niobium boride NbB2 (space group P6/mmm), migration of the Cl interstitial, in the slowest direction, within the (001) plane by RPBE + harmonic transition-state theory on rescaled r²SCAN geometries and vibrations (remark: not checked against measurements; the real crystal is probably full of vacancies, unlike this ideal one; the small cell strains the interstitial, raising its energy; the small cell strains the saddle, raising its energy; most of the impurity would be trapped at vacancies, so a measured diffusivity would be lower) -> log₁₀ D (D in m²/s) at 100 °C -16.6, log₁₀ D (D in m²/s) at 400 °C -12.3, log₁₀ D (D in m²/s) at 800 °C -10.3, effective activation energy of diffusivity, −k_B d(ln D)/d(1/T), at 400 °C 0.71 eV, log10 of the diffusion pre-exponential factor D_0 (m²/s) at 400 °C -6.9
niobium nitride Nb2N (space group P-31m), migration of the O interstitial, in the slowest direction, along [001] by r²SCAN+rVV10 + harmonic transition-state theory on rescaled r²SCAN geometries and vibrations (remark: not checked against measurements) -> log₁₀ D (D in m²/s) at 100 °C -43.2, log₁₀ D (D in m²/s) at 400 °C -26.6, log₁₀ D (D in m²/s) at 800 °C -18.9, effective activation energy of diffusivity, −k_B d(ln D)/d(1/T), at 400 °C 2.76 eV, log10 of the diffusion pre-exponential factor D_0 (m²/s) at 400 °C -5.9
Mo-Al compound Mo3Al (space group Pm-3n), migration of the Ar interstitial by r²SCAN + harmonic transition-state theory (remark: not checked against measurements; most of the impurity would be trapped at vacancies, so a measured diffusivity would be lower) -> log₁₀ D (D in m²/s) at 100 °C -11.9, log₁₀ D (D in m²/s) at 400 °C -9.6, log₁₀ D (D in m²/s) at 800 °C -8.6, effective activation energy of diffusivity, −k_B d(ln D)/d(1/T), at 400 °C 0.37 eV, log10 of the diffusion pre-exponential factor D_0 (m²/s) at 400 °C -6.8
Ti5Si3 (space group P63/mcm), B migration by the interstitial mechanism, in the slowest direction, within the (001) plane by PBEsol + harmonic transition-state theory on rescaled r²SCAN geometries and vibrations (remark: not checked against measurements) -> log₁₀ D (D in m²/s) at 100 °C -49.3, log₁₀ D (D in m²/s) at 400 °C -29.4, log₁₀ D (D in m²/s) at 800 °C -20.3, effective activation energy of diffusivity, −k_B d(ln D)/d(1/T), at 400 °C 3.29 eV, log10 of the diffusion pre-exponential factor D_0 (m²/s) at 400 °C -4.8
tantalum nitride Ta4N3 (space group I4/mmm), migration of the C interstitial, on the way C takes a site of N and pushes that atom out, in the slowest direction, along [001] by r²SCAN+rVV10 + harmonic transition-state theory on rescaled r²SCAN geometries and vibrations (remark: not checked against measurements; a lower path may have been missed) -> log₁₀ D (D in m²/s) at 100 °C -67.8, log₁₀ D (D in m²/s) at 400 °C -39.6, log₁₀ D (D in m²/s) at 800 °C -26.6, effective activation energy of diffusivity, −k_B d(ln D)/d(1/T), at 400 °C 4.68 eV, log10 of the diffusion pre-exponential factor D_0 (m²/s) at 400 °C -4.6
rhodium silicide RhSi (space group Pnma), migration of the Cl interstitial, at rest Cl takes a site of Si and pushes that atom out, in the slowest direction, along [100] by r²SCAN+rVV10 + harmonic transition-state theory on rescaled r²SCAN geometries and vibrations (remark: not checked against measurements; the small cell strains the saddle, raising its energy; the barrier for three-dimensional diffusion is at rougher settings; one hop wasn't confirmed by a DFT saddle, so a barrier may be higher; most of the impurity would be trapped at vacancies, so a measured diffusivity would be lower) -> log₁₀ D (D in m²/s) at 100 °C -27.8, log₁₀ D (D in m²/s) at 400 °C -18.4, log₁₀ D (D in m²/s) at 800 °C -14.1, effective activation energy of diffusivity, −k_B d(ln D)/d(1/T), at 400 °C 1.55 eV, log10 of the diffusion pre-exponential factor D_0 (m²/s) at 400 °C -6.8
nickel silicide Ni2Si (space group Pnma), migration of the Br interstitial, at rest Br takes a site of Si and pushes that atom out, in the fastest direction, along [001] by r²SCAN + harmonic transition-state theory (remark: not checked against measurements; the whole cell distorts with the interstitial, so it may depend much on the cell's size; the small cell strains the interstitial, raising its energy; the small cell strains the saddle, raising its energy; the whole cell distorts at a saddle, so it may depend much on the cell's size; one saddle of the network is mostly a move of host atoms, with an assumed prefactor; an unconverged hop may be higher; a lower path may have been missed; most of the impurity would be trapped at vacancies, so a measured diffusivity would be lower) -> log₁₀ D (D in m²/s) at 100 °C -19.4, log₁₀ D (D in m²/s) at 400 °C -13.8, log₁₀ D (D in m²/s) at 800 °C -11.4, effective activation energy of diffusivity, −k_B d(ln D)/d(1/T), at 400 °C 0.90 eV, log10 of the diffusion pre-exponential factor D_0 (m²/s) at 400 °C -7.1
TiSi2 (space group Cmcm), Ar migration by the interstitial mechanism, on the way Ar takes a site of Si and pushes that atom out, in the slowest direction, along [010] by r²SCAN+rVV10 + harmonic transition-state theory on rescaled r²SCAN geometries and vibrations (remark: not checked against measurements; the lowest interstitial has a host atom off its site, which may take a high barrier to reach; the small cell strains the interstitial, raising its energy; the small cell strains the saddle, raising its energy; the barrier within one plane is at rougher settings; one saddle of the network is mostly a move of host atoms, with an assumed prefactor; one hop wasn't confirmed by a DFT saddle, so a barrier may be higher; a lower path may have been missed; most of the impurity would be trapped at vacancies, so a measured diffusivity would be lower; reaching this path from the most stable site may cost more) -> log₁₀ D (D in m²/s) at 100 °C -34.1, log₁₀ D (D in m²/s) at 400 °C -21.9, log₁₀ D (D in m²/s) at 800 °C -16.4, effective activation energy of diffusivity, −k_B d(ln D)/d(1/T), at 400 °C 2.01 eV, log10 of the diffusion pre-exponential factor D_0 (m²/s) at 400 °C -6.9
niobium silicide NbSi2 (space group P6222), migration of the C interstitial, in the slowest direction, along [001] by r²SCAN + harmonic transition-state theory (remark: not checked against measurements) -> log₁₀ D (D in m²/s) at 100 °C -22.5, log₁₀ D (D in m²/s) at 400 °C -15.4, log₁₀ D (D in m²/s) at 800 °C -12.0, effective activation energy of diffusivity, −k_B d(ln D)/d(1/T), at 400 °C 1.19 eV, log10 of the diffusion pre-exponential factor D_0 (m²/s) at 400 °C -6.5